First-principles data

## strontium silver nitride Sr₆AgN in #12
MS-B86bl results
remark: doubtful: it includes the strain energy of another functional's geometry
formation energy: -0.17 eV/atom

## Nb-Ni compound NbNi₅ in #189
PET-OMat-S (machine-learned potential) results
shear modulus (Hill average): 66.25 GPa
Young's modulus (Hill average): 179.5 GPa
elastic constant C11: 294.8 GPa
elastic constant C12: 187.7 GPa
elastic constant C13: 134.8 GPa
elastic constant C33: 347.7 GPa

## Ba-Cu-Ga compound BaCuGa in #187
HISS results
lowest optical phonon at the zone centre (negative if imaginary): 91.11 cm⁻¹

## Hf-Co-Cu-Al compound HfCoCuAl in #25, lattice parameters set to TiCoCuAl values
HSE12 results
calculated band gap: 0.00 eV